Simulation summary

rhombohedral Cd3Se7Zn4 (R3m) ((0001) biaxial strain, ε = -1%) was studied in DFT-PBEsol, where its energy difference ΔE with respect to the unstrained lattice equals 1.592 meV/atom and its mean in-plane stress (negative in compression) equals -1.041 GPa.

Within DFT (r2SCAN), tetragonal I4Rb2Se (I4/mmm) is found to have a density of 3.792 g/cm³, a ⟨dNN⟩ of 3.106 Å, an a-axis lattice constant of 8.292 Å, a unit cell dimension c of 9.651 Å and a ⟨dNN⟩ (Rb site, 8-fold coordination) of 3.798 Å.

Within PET-OMat-S (machine-learned potential), orthorhombic Au6HgPt3Zn2 (Cmm2) is found to have a S-wave velocity of the polycrystalline material of 1.129 km s⁻¹ and a θD from elastic constants of 148.4 K.

B4P3Sb (P3m1) (+1% uniaxial strain along [1-100]) was studied in DFT (r2SCAN), where its average volume per atom equals 13.3 Å^3/atom.